r²SCAN run on threefold-coordinated Ga atom with one dangling bond and three N neighbours, near the interface between SiO2 and GaN(1-100), 0.7 Å into the GaN from interface 2, total charge 0, reaction: Ga• + H2O → Ga-OH + H (remark: one path at one site in one model; not checked against measurements) finished: energy of the final state relative to the neutral dangling bond alone and H2O in the gas = 1.25 eV